| Crystal | Space group | System | Method | Remark | Result |
|---|---|---|---|---|---|
| magnesium scandium sulfide | Fd-3m, No. 227 | point defect Cl$_\text{S}$ | DFT-HSE06 | - | E(0/1+) - E$_{VBM}$ 2.59 eV; E$_{CBM}$ - E(0/1+) 0.04 eV |
| PdPtS$_4$ | C2/m, No. 12 | - | r2SCAN+rVV10 | - | cell volume per atom 19.7 Å3/atom |
| CoSnTeO6 | P-31c | (0001) surface, ending in half a plane of Co over 3 O, from the bulk band edges | r2SCAN+U | - | electron affinity χ 5.18 eV |
| alpha-Mg2V2O7 | P21/c | Li on Mg's site, site 4e at 0.31 0.11 0.18 | DFT-HSE06 | further charges may be stable | E(1-/1+) - E$_{VBM}$ 0.92 eV; E$_{CBM}$ - E(1-/1+) 3.86 eV |
| GaV$_2$O$_6$ (010) | Cm, No. 8 | GaV$_2$O$_6$-terminated, with GaV$_2$O$_6$ beneath | r2SCAN+U | - | direction-averaged surface stress (tensile positive) 1.8 N/m |
| c-Zr3N4 | I-43d | - | DFT-r2SCAN | - | distance between the nearest zirconium and nitrogen atoms 2.22 Å |
| Ta$_4$Rh$_5$Sb$_5$ (312) | I-4, No. 82 | RhSb-terminated, with Ta$_4$Rh$_3$Sb$_4$ beneath, from the bulk band edges | DFT-r2SCAN | - | ionization energy 4.83 eV |
| orthorhombic calcium zirconate | - | point defect V$_\text{O}$, Wyckoff 4c, x = 0.46, y = 0.25, z = 0.61 | r2SCAN with HSE06 band edges | further charges may be stable | no. of unpaired electrons for defect charge +2 0.00; no. of unpaired electrons for defect charge +1 1; no. of unpaired electrons for defect charge 0 0.00 |
| MnSnVF$_6$ (10-12) | P-31c, No. 163 | terminated by 2 F, with 2 F and MnV beneath | r2SCAN+U | - | site-projected magnetic moment of the outermost V atoms 2.22 μB; site-projected magnetic moment of the outermost Mn atoms 4.11 μB |
| Li2CaGeO4 | I-42m | Al on Ge's site | r2SCAN with HSE06 band edges | - | E(1-/0) - E$_{VBM}$ 1.81 eV; E$_{CBM}$ - E(1-/0) 4.36 eV |
| BaNb$_8$O$_{14}$ (100) | Pbam, No. 55 | terminated by 3 O, with O beneath, from the bulk band edges | DFT-r2SCAN | - | ionization energy 5.51 eV |
| Ba$_3$Ca$_2$Si$_2$N$_6$ | C2/c, No. 15 | point defect Li$_\text{Ca}$, in the growth limit that most favours this defect | r2SCAN with HSE06 band edges | further charges may be stable | formation energy with the Fermi level at midgap 0.89 eV |